First-principles data

Calculations on the (103) surface plane of Cu₂MgSiSe₄ (I4̄2m) (top layer Cu, then Se, from the bulk band edges) with hybrid DFT (HSE06) yield an electron affinity χ of 3.77 eV.